Calculated properties

| Formula | Symmetry | Method | Result |
|---|---|---|---|
| Ni$_4$Sb | Imma | DFT (r2SCAN) | total spin moment M$_{spin}$ with spin–orbit coupling (SOC) 1.60 μB per formula unit |
| Ba$_2$Au$_4$Zn$_3$Ge | P$\bar{4}$m2 | DFT (r2SCAN) | color coordinate L* 86; a* (CIELAB colour) 3; b* -1; chroma C* 3 |
| Ra$_2$CaReO$_6$ | Fm$\bar{3}$m | DFT (r2SCAN) | V/N 15 Å³/atom |
| NaLi2GdBi2 | P-3m1 | r²SCAN shifted to the HSE06 gap | refractive index n (λ → ∞) 3.83; ε$_∞$ 14.6; n(589 nm) 3.68; long-wavelength Δn 0.073; Δn at 589 nm 0.133; energy at which direct absorption first reaches 1 per micrometre 0.86 eV |
| CaNpO$_2$(SeO$_3$)$_2$ | P$\bar{1}$ | r²SCAN+U | E$_f$ -2.1 eV atom⁻¹ |
| La$_6$TeSe$_2$S$_3$ | C2/m | r²SCAN+rVV10 | principal component of the electric field gradient at the tellurium site -0.87 ×10²¹ V/m²; EFG asymmetry (Te) 0.80; principal component of the electric field gradient at the selenium site -0.68 ×10²¹ V/m²; EFG asymmetry (Se) 0.66 |
| Tl$_3$Co(NO$_2$)$_6$ | Fm$\bar{3}$ | r²SCAN+SOC | spin splitting of the valence band 0.00 meV; spin-splitting parameter α of the valence band 0.00 eV Å; spin-splitting energy ΔE (CB) 0.00 meV; conduction band spin splitting parameter α$_c$ 0.00 eV Å |
| Ir2Al2Si | P-3m1 | DFT (r2SCAN) | d$_{NN}$(Ir–Si) 2.49 Å; d$_{NN}$(Ir–Al) 2.51 Å |